Simulation summary

r²SCAN predicts that the (100) surface of Ca2Sc2Sb2P (space group I4/mmm) (12.1 Å film) has a surface energy σ of 0.65 J m-2. SevenNet-0 (machine-learned potential) predicts that CaScSb (space group I4/mmm, #139) has a formation energy of -0.89 eV per atom. rVV10 predicts that LaHCl2 (space group R3m, #160) (remark: doubtful) has a direction-averaged hole mass m_h (harmonic mean) of 1.801 m₀. HISS predicts that the (001) facet of RbAgS3 (space group C2/c, #15) (film thickness 10.5 Å) has a calculated E_g^dir of 3.039 eV. HSE12s gives chalcopyrite zinc silicon phosphide a calculated band gap of 1.99 eV. When it is measured, the band gap is 2.15 eV (chalcopyrite, single crystal, 77 K, pseudodirect, lowest of three valence bands, polarized optical absorption). vdW-DF-cx predicts that the (110) facet of HfZr2Ag (space group P4/mmm, #123) (film thickness 11.1 Å) (remark: doubtful: it includes the strain energy of another functional's geometry) has a surface energy σ of 1.97 J m-2. LAK predicts that YSc2In3Te6 (space group C2/m) (remark: doubtful: it includes the strain energy of another functional's geometry) has a formation energy of -0.97 eV per atom. optB88-vdW predicts that WTi2IrO8 (space group Cmm2, #35) has a density of states within about 0.4 eV of the Fermi energy of 0.228 states/eV per atom. r²SCAN gives the (010) facet of Co2V2O7 (cobalt pyrovanadate) (space group C2/m, #12) (film thickness 8.5 Å) (remark: doubtful: the cell isn't fully relaxed) a largest on-site spin moment of 2.580 Bohr magnetons. HSE06 predicts that the (001) surface of WIr3 (space group Pmmn) (9.6 Å film) has a density of states within about 0.2 eV of the Fermi energy of 0.684 states/eV per atom. SCAN+rVV10 gives a hafnium dopant on an iron site in CuAl2-type iron digermanide (site fraction 1/8) (remark: doubtful) a total magnetic moment per cell of 11.05 Bohr magnetons. PBEsol gives the (10-10) surface of Sc2Co3Si (space group P63/mmc) (4.3 Å film) a surface energy σ of 2.22 J m-2.